Computed values

[r2SCAN+rVV10] Li₂In₂GeS₆ (Cc): modulus of rigidity = 19 GPa, elastic modulus (E) = 47 GPa